Task: estimate the LAK on r²SCAN geometries result for an O atom (bonded to 1 In, 1 Ga and 1 Zn at 1.84 to 2.04 Å) in underdense amorphous InGaZnO4 of density 5.53 g/cm³ (melt-quench model no. 8, without defects) (remark: such values missed their lab check; a learned potential made the glass).
Answer: C_Q (e²qQ/h) of ¹⁷O 5.22 MHz

Task: estimate the r²SCAN result for an O atom (bonded to 3 In; 3.97 Å from the defect) at interstitial H (charge -1; as H on metal; nearest metals In at 1.9 Å, In at 1.9 Å, In at 2.6 Å, In at 2.6 Å and In at 3.8 Å) in In2O3 (amorphous) (remark: such values missed their lab check; a learned potential made the glass; usually not the lowest form at this charge).
Answer: C_Q (e²qQ/h) of ¹⁷O 5.18 MHz and EFG asymmetry parameter η 0.59

Q: What does r²SCAN give for an O atom (of a hydroxyl; neighbours Zn at 1.94 Å (which has 4 O), Zn at 2.03 Å (4 O), In at 2.43 Å (6 O); H at 0.973 Å; 0.97 Å from the defect) at interstitial H (charge -1; as a hydroxyl; nearest metals Zn at 2.3 Å, In at 2.5 Å, Zn at 2.5 Å, In at 2.6 Å and Ga at 2.7 Å) in amorphous In-Ga-Zn oxide (In:Ga:Zn = 2:1:2) (remark: such values missed their lab check; a learned potential made the glass; it may ionize in a larger cell; metals trap two of the electrons, and in HSE06 such forms are almost never as stable as charge +1; includes a lasting rearrangement of the glass)?
A: The C_Q (e²qQ/h) of ¹⁷O is -5.69 MHz and the EFG asymmetry parameter η is 0.29.

Q: What does HSE06 on r²SCAN geometries give for an O atom (bonded to 2 In and 1 Ga at 1.83 to 2.20 Å) in amorphous In-Ga-Zn oxide (In:Ga:Zn = 5:1:3) (defect-free, quenched sample 1) (remark: such values missed their lab check; a learned potential made the glass)?
A: The C_Q (e²qQ/h) of ¹⁷O is 4.73 MHz.

Q: What does LAK on r²SCAN geometries give for an O atom (bonded to 1 In and 3 Zn at 1.95 to 2.19 Å) in amorphous indium gallium zinc oxide with an atomic ratio of In:Ga:Zn = 2:1:3 (melt-quench model no. 2, without defects) (remark: such values missed their lab check; a learned potential made the glass)?
A: The C_Q (e²qQ/h) of ¹⁷O is -1.12 MHz.

Q: What does LAK on r²SCAN geometries give for an O atom (bonded to 2 In and 1 Ga; to 2 In, 1 Ga and 1 Zn without the defect; 2.05 Å from the defect) at interstitial H (charge +1; as a hydroxyl; nearest metals Ga at 2.4 Å, In at 2.5 Å, Zn at 2.8 Å, Ga at 2.9 Å and In at 3.4 Å) in amorphous In-Ga-Zn oxide (In:Ga:Zn = 2:2:1) (remark: such values missed their lab check; a learned potential made the glass)?
A: The C_Q (e²qQ/h) of ¹⁷O is 4.02 MHz.

Q: What does LAK on r²SCAN geometries give for an O atom (neighbours In at 2.08 Å (which has 4 O), In at 2.10 Å (6 O), In at 2.11 Å (5 O), In at 2.23 Å (6 O); 2.82 Å from the defect) at an O vacancy (charge +2; the missing O was bonded to 4 In; nearest metals In at 2.4 Å, In at 2.6 Å, In at 2.6 Å, In at 2.7 Å and Ga at 3.8 Å) in amorphous indium gallium zinc oxide with an atomic ratio of In:Ga:Zn = 3:2:1 (remark: such values missed their lab check; a learned potential made the glass)?
A: The C_Q (e²qQ/h) of ¹⁷O is 1.91 MHz and the EFG asymmetry parameter η is 0.61.

Q: What does r²SCAN give for an O atom (bonded to 2 Ga and 2 Zn; 2.69 Å from the defect) at interstitial H (charge +1; as a hydroxyl; nearest metals Zn at 2.5 Å, In at 2.5 Å, Ga at 2.5 Å, Zn at 2.6 Å and In at 2.7 Å) in amorphous indium gallium zinc oxide with an atomic ratio of In:Ga:Zn = 1:3:2 (remark: such values missed their lab check; a learned potential made the glass)?
A: The C_Q (e²qQ/h) of ¹⁷O is -1.78 MHz and the EFG asymmetry parameter η is 0.79.

Task: estimate the HSE06 on r²SCAN geometries result for an O atom (bonded to 2 In and 1 Ga; 3.22 Å from the defect) at an O vacancy (charge +2; the missing O was bonded to 1 In and 2 Ga; nearest metals In at 2.0 Å, Ga at 2.6 Å, Ga at 2.7 Å, Zn at 3.1 Å and Zn at 3.3 Å) in amorphous indium gallium zinc oxide with an atomic ratio of In:Ga:Zn = 2:1:1 (remark: such values missed their lab check; a learned potential made the glass).
Answer: C_Q (e²qQ/h) of ¹⁷O 6.34 MHz

Task: estimate the r²SCAN result for an O atom (bonded to 3 Ga; 2.88 Å from the defect) at an O vacancy holding two H (charge +2; as one H on metal and a hydroxyl; the missing O was bonded to 1 In and 2 Ga; nearest metals Ga at 1.6 Å, Ga at 2.0 Å, In at 2.6 Å, Ga at 3.2 Å and Ga at 3.3 Å) in amorphous indium gallium zinc oxide with an atomic ratio of In:Ga:Zn = 1:4:1 (remark: such values missed their lab check; a learned potential made the glass).
Answer: C_Q (e²qQ/h) of ¹⁷O 4.68 MHz and EFG asymmetry parameter η 0.37

Q: What does LAK on r²SCAN geometries give for an O atom (bonded to 3 Ga at 1.85 to 1.92 Å) in amorphous In-Ga-O with In:Ga = 1:5 (melt-quench model no. 2, without defects) (remark: such values missed their lab check; a learned potential made the glass)?
A: The C_Q (e²qQ/h) of ¹⁷O is 3.79 MHz.

Q: What does LAK on r²SCAN geometries give for an O atom (bonded to 1 In, 1 Ga and 1 Zn; to 2 In and 1 Ga without the defect; 3.16 Å from the defect) at interstitial H (charge -1; as H on metal; nearest metals Ga at 1.6 Å, Zn at 2.1 Å, In at 3.1 Å, Zn at 3.2 Å and In at 3.3 Å) in amorphous indium gallium zinc oxide with an atomic ratio of In:Ga:Zn = 3:1:2 (remark: such values missed their lab check; a learned potential made the glass; usually not the lowest form at this charge; includes a lasting rearrangement of the glass)?
A: The C_Q (e²qQ/h) of ¹⁷O is -3.77 MHz.

Task: estimate the LAK on r²SCAN geometries result for an O atom (bonded to 2 Ga and 2 Zn at 1.84 to 2.18 Å) in amorphous Ga-Zn-O with Ga:Zn = 1:1 (melt-quench model no. 2, without defects) (remark: such values missed their lab check; a learned potential made the glass).
Answer: C_Q (e²qQ/h) of ¹⁷O 3.23 MHz

Q: What does LAK on r²SCAN geometries give for an O atom (bonded to 3 In and 1 Ga; 3.11 Å from the defect) at an O vacancy holding two H (charge 0; as two H on metals; the missing O was bonded to 4 In; nearest metals In at 2.1 Å, In at 2.2 Å, In at 2.6 Å, In at 2.6 Å and In at 3.5 Å) in amorphous In-Ga oxide (In:Ga = 2:1) (remark: such values missed their lab check; a learned potential made the glass; the sign means little, as η is near 1)?
A: The C_Q (e²qQ/h) of ¹⁷O is -2.41 MHz.

Task: estimate the LAK on r²SCAN geometries result for an O atom (bonded to 1 In, 1 Ga and 2 Zn; 3.46 Å from the defect) at an O vacancy holding one H (charge +1; as H on metal; the missing O was bonded to 3 In and 1 Zn; nearest metals Zn at 1.9 Å, In at 2.2 Å, In at 2.3 Å, In at 2.7 Å and Zn at 3.6 Å) in amorphous indium gallium zinc oxide with an atomic ratio of In:Ga:Zn = 1:1:2 (remark: such values missed their lab check; a learned potential made the glass; includes a lasting rearrangement of the glass).
Answer: C_Q (e²qQ/h) of ¹⁷O -1.70 MHz

Q: What does HSE06 on r²SCAN geometries give for an O atom (bonded to 3 In and 1 Zn; 2.68 Å from the defect) at interstitial H (charge -1; as H on metal; nearest metals In at 1.8 Å, Zn at 2.2 Å, Zn at 2.5 Å, Zn at 3.2 Å and In at 3.3 Å) in amorphous indium gallium zinc oxide with an atomic ratio of In:Ga:Zn = 5:1:6 (remark: such values missed their lab check; a learned potential made the glass; usually not the lowest form at this charge)?
A: The C_Q (e²qQ/h) of ¹⁷O is 2.39 MHz.

Task: estimate the r²SCAN result for an O atom (bonded to 4 In; 3.10 Å from the defect) at interstitial H (charge -1; as H on metal; nearest metals In at 1.8 Å, In at 1.9 Å, Zn at 3.1 Å, In at 3.3 Å and Ga at 3.3 Å) in amorphous In-Ga-Zn oxide (In:Ga:Zn = 4:1:1) (remark: such values missed their lab check; a learned potential made the glass; usually not the lowest form at this charge).
Answer: C_Q (e²qQ/h) of ¹⁷O 2.53 MHz and EFG asymmetry parameter η 0.89

Q: What does LAK on r²SCAN geometries give for an O atom (bonded to 1 In, 1 Ga and 1 Zn; 3.22 Å from the defect) at interstitial H (charge +1; as a hydroxyl; nearest metals Zn at 2.5 Å, Zn at 2.5 Å, In at 2.6 Å, Zn at 2.7 Å and In at 2.7 Å) in amorphous indium gallium zinc oxide with an atomic ratio of In:Ga:Zn = 1:1:4 (remark: such values missed their lab check; a learned potential made the glass; includes a lasting rearrangement of the glass)?
A: The C_Q (e²qQ/h) of ¹⁷O is 4.83 MHz.

Q: What does r²SCAN give for an O atom (bonded to 2 In and 2 Zn; 3.15 Å from the defect) at interstitial H (charge -1; as H on metal; nearest metals In at 1.7 Å, In at 1.9 Å, In at 2.7 Å, In at 2.8 Å and In at 3.4 Å) in amorphous In-Zn-O with In:Zn = 1:1 (remark: such values missed their lab check; a learned potential made the glass; usually not the lowest form at this charge)?
A: The C_Q (e²qQ/h) of ¹⁷O is -3.23 MHz and the EFG asymmetry parameter η is 0.67.

Q: What does r²SCAN give for an O atom (bonded to 3 In and 1 Ga; 3.97 Å from the defect) at interstitial H (charge +1; as a hydroxyl; nearest metals In at 2.5 Å, In at 2.7 Å, In at 2.7 Å, In at 2.9 Å and In at 3.0 Å) in amorphous In-Ga-O with In:Ga = 3:1 (remark: such values missed their lab check; a learned potential made the glass; includes a lasting rearrangement of the glass)?
A: The C_Q (e²qQ/h) of ¹⁷O is 2.18 MHz and the EFG asymmetry parameter η is 0.86.

Q: What does HSE06 on r²SCAN geometries give for an O atom (bonded to 3 Ga; 3.72 Å from the defect) at interstitial H (charge -1; as a hydroxyl; nearest metals Ga at 2.6 Å, Ga at 2.6 Å, Ga at 2.8 Å, Ga at 2.9 Å and Ga at 3.1 Å) in Ga2O3 (amorphous) (remark: such values missed their lab check; a learned potential made the glass; metals trap two of the electrons, and in HSE06 such forms are almost never as stable as charge +1; includes a lasting rearrangement of the glass)?
A: The C_Q (e²qQ/h) of ¹⁷O is 6.40 MHz.

Task: estimate the r²SCAN result for an O atom (bonded to 1 In, 1 Ga and 1 Zn; to 1 In and 2 Ga without the defect; 2.58 Å from the defect) at interstitial H (charge -1; as H on metal; nearest metals Ga at 1.6 Å, Zn at 1.7 Å, Ga at 2.5 Å, Ga at 3.0 Å and In at 3.0 Å) in amorphous indium gallium zinc oxide with an atomic ratio of In:Ga:Zn = 2:3:1 (remark: such values missed their lab check; a learned potential made the glass; usually not the lowest form at this charge; includes a lasting rearrangement of the glass; the sign means little, as η is near 1).
Answer: C_Q (e²qQ/h) of ¹⁷O 3.99 MHz and EFG asymmetry parameter η 0.94

Task: estimate the r²SCAN result for an O atom (bonded to 1 In and 3 Zn; to 4 Zn without the defect; 3.84 Å from the defect) at interstitial H (charge -1; as a hydroxyl; nearest metals Zn at 2.0 Å, Zn at 2.2 Å, Zn at 2.6 Å, In at 2.6 Å and Zn at 2.7 Å) in amorphous In-Zn-O with In:Zn = 1:3 (remark: such values missed their lab check; a learned potential made the glass; it may ionize in a larger cell; metals trap two of the electrons, and in HSE06 such forms are almost never as stable as charge +1).
Answer: C_Q (e²qQ/h) of ¹⁷O 3.28 MHz and EFG asymmetry parameter η 0.27

Q: What does LAK on r²SCAN geometries give for an O atom (bonded to 3 Zn; 3.92 Å from the defect) at interstitial H (charge +1; as a hydroxyl; nearest metals Ga at 2.4 Å, Zn at 2.6 Å, Zn at 2.7 Å, Zn at 2.8 Å and Ga at 3.2 Å) in amorphous indium gallium zinc oxide with an atomic ratio of In:Ga:Zn = 1:3:6 (remark: such values missed their lab check; a learned potential made the glass)?
A: The C_Q (e²qQ/h) of ¹⁷O is 4.55 MHz.

Q: What does r²SCAN with semicore states give for an O atom (bonded to 2 In and 1 Ga at 1.85 to 2.16 Å) in amorphous In-Ga-O with In:Ga = 1:1 (melt-quench model no. 4, without defects) (remark: such values missed their lab check; a learned potential made the glass)?
A: The C_Q (e²qQ/h) of ¹⁷O is 5.13 MHz.

Q: What does HSE06 on r²SCAN geometries give for an O atom (bonded to 2 Ga and 1 Zn; 3.01 Å from the defect) at an O vacancy (charge 0; the missing O was bonded to 3 Ga; nearest metals Ga at 1.4 Å, Ga at 1.5 Å, Ga at 2.1 Å, Ga at 3.2 Å and Ga at 3.3 Å) in amorphous Ga-Zn-O with Ga:Zn = 5:1 (remark: such values missed their lab check; a learned potential made the glass)?
A: The C_Q (e²qQ/h) of ¹⁷O is 5.56 MHz.

Q: What does HSE06 on r²SCAN geometries give for an O atom (bonded to 4 In; 3.95 Å from the defect) at interstitial H (charge +1; as a hydroxyl; nearest metals Zn at 2.3 Å, In at 2.6 Å, In at 2.7 Å, In at 2.8 Å and In at 2.8 Å) in amorphous In-Zn-O with In:Zn = 2:1 (remark: such values missed their lab check; a learned potential made the glass)?
A: The C_Q (e²qQ/h) of ¹⁷O is 3.04 MHz.